DFT results

ScCoSn (P42/mmc), element: Sn | r2SCAN, calibrated | ¹¹⁹Sn Mössbauer isomer shift: 1.74 mm/s